DFT results

Calculations on the reaction O-H* + MoCl5 → O-MoCl4* + HCl on amorphous SiO2 with 4.1 OH/nm² (surface cell area 1.45 nm², p = 10 Pa) with transition-state theory on HSE06-D3(BJ)//r²SCAN+rVV10 (remark: not checked against measurements; one patch of a glass that a learned potential made; the slab has a lower form) yield an Ea,des of the gaseous product at 250 °C (Arrhenius) of 0.28 eV and a log10 of the desorption rate constant of the gaseous product in s⁻¹ at 250 °C of 11.8.